Q: What does r²SCAN give for Nb9Pd25Au2 (C2) (far pair) (remark: doubtful: the reference from which the result counts may be unsound)?
A: The interaction energy of the pair (negative for attraction) is 0.078 eV.

Task: estimate the GGA-PBEsol result for triclinic Ag$_4$Te$_{11}$SI$_4$ (No. 1) (distant pair) (remark: doubtful: it relaxed to a cell whose proportions differ from the given one's by over 8%).
Answer: interaction energy of the pair (negative for attraction) -0.029 eV

Q: What does HISS give for Ba7LaBi2Se4 (P1) (far pair) (remark: doubtful: it includes the strain energy of another functional's geometry)?
A: The interaction energy of the pair (negative for attraction) is -0.117 eV.

Task: estimate the GGA-PBEsol result for Nb8MoRh7 (Cmmm) (far pair) (remark: doubtful).
Answer: interaction energy of the pair (negative for attraction) -0.416 eV

Task: estimate the r2SCAN+D3(BJ) result for triclinic Mg$_{19}$Sn$_2$In$_3$ (No. 1) (middle pair) (remark: doubtful: the reference from which the result counts may be unsound).
Answer: interaction energy of the pair (negative for attraction) -0.003 eV

Task: estimate the GFN1-xTB (tight binding) result for Ag25Ge2 (I4/mmm) (middle pair) (remark: doubtful: the run may have ended in a false, metastable or unconverged electronic or spin state).
Answer: interaction energy of the pair (negative for attraction) -4.883 eV

Q: What does HSE give for trigonal Ta$_9$MoNb$_2$C$_6$ (No. 156) (distant pair) (remark: doubtful: it includes the strain energy of another functional's geometry)?
A: The interaction energy of the pair (negative for attraction) is 0.040 eV.

Task: estimate the PET-OMAD-S (machine-learned potential) result for triclinic Mg$_{10}$Zn$_2$Sc (No. 1) (small pair separation).
Answer: interaction energy of the pair (negative for attraction) 0.137 eV

Q: What does HSE give for triclinic Ca$_6$Ag$_5$PdAl$_9$ (No. 2) (middle pair) (remark: doubtful: it includes the strain energy of another functional's geometry)?
A: The interaction energy of the pair (negative for attraction) is -0.120 eV.

Q: What does PET-OMat-S (machine-learned potential) give for tetragonal Fe$_4$RuSi$_7$ (No. 139) (small pair separation)?
A: The interaction energy of the pair (negative for attraction) is 0.520 eV.

Q: What does PET-OMat-S (machine-learned potential) give for orthorhombic Pt$_9$Ge$_5$As (No. 63) (distant pair)?
A: The interaction energy of the pair (negative for attraction) is 0.003 eV.

Task: estimate the r2SCAN+SOC result for La5ZrZn6Sn6 (P3) (far pair) (remark: doubtful: it includes the strain energy of another functional's geometry).
Answer: interaction energy of the pair (negative for attraction) -0.644 eV